Simulation summary

With r²SCAN+rVV10, we obtain for the reaction Si-H* + Hf(NEtMe)4 → Si-Hf(NEtMe)3* + HNEtMe (ligand exchange on a hydrogen-ended surface) on H-terminated Si(111) with one H per top-layer Si atom (cell cross-section 1.15 nm² parallel to the surface) a zero-point correction to the adsorption energy before reaction of 0.01 eV and a zero-point correction to the reaction energy (from the separated reactants to the separated products) of 0.12 eV.
Calculations on the etch step (*O)3Si(SH) + HCl(g) → (*O)3SiCl + H2S(g) (HCl replacing SH) on OH-terminated SiO2(101) (α-cristobalite, single silanols, 4.9 OH nm⁻²) (computational cell spanning 1.63 nm² in the surface plane) with r²SCAN+rVV10 yield a zero-point correction to the adsorption energy before reaction of 0.04 eV and a zero-point correction to the reaction energy (from the separated reactants to the separated products) of 0.00 eV.
With r²SCAN+rVV10, we obtain for the reaction O-H* + Ir(acac)3 → O-Ir(acac)2* + Hacac (first ligand exchange) on hydroxylated monoclinic-phase HfO2 (-111), OH site density 2.3 per nm² terminal plus 2.3 per nm² bridging (cell cross-section 1.31 nm² parallel to the surface) (remark: a structure isn't fully relaxed; that state lies past the path's highest saddle) a zero-point correction to the adsorption energy before reaction of 0.02 eV.
With r²SCAN+rVV10, we obtain for the ligand transfer F* + Sn(acac)2 → acac* + SnF(acac), which hands acac to a top Zr atom (originally bonded to 5 F and 3 O) on fluorinated monoclinic ZrO2(-111), with 18.0 F per nm² (1.33 nm² cell) (remark: the starting site has a lower form; the surface is metastable, as it has a lower form) a zero-point correction to the adsorption energy before reaction of 0 eV and a zero-point correction to the reaction energy (from the separated reactants to the separated products) of 0.00 eV.
With r²SCAN+rVV10, we obtain for the etch step NF3(g) → 3 F (each on 1 Si) + N (on 1 N), with the surface's Si-N parted (NF3 breaking its N-F bond) on uncovered (0001) surface of beta-phase Si3N4 (computational cell spanning 1.50 nm² in the surface plane) (remark: the surface is metastable, as it has a lower form) a zero-point correction to the adsorption energy before reaction of 0.07 eV and a zero-point correction to the reaction energy (from the separated reactants to the product) of 0.05 eV.
With r²SCAN+rVV10, we obtain for the etch step (*Ge)2(*SiCl)GeCl + Cl2(g) → (*Ge)2GeCl2 + *SiCl2 (Cl2 breaking the Ge-Si dimer bond) on chlorine-passivated Si0.5Ge0.5(100)-2×1 surface with a single Cl bonded to every dimer atom (initial coordination shell of Ge: Cl at 2.16 Å, two Ge at 2.44 and 2.45 Å, Si at 2.47 Å, rupture of the 2.47 Å bond, supercell area 1.22 nm²) (remark: one random arrangement of the alloy) a zero-point correction to the adsorption energy before reaction of 0.01 eV and a zero-point correction to the reaction energy (from the separated reactants to the product) of 0.04 eV.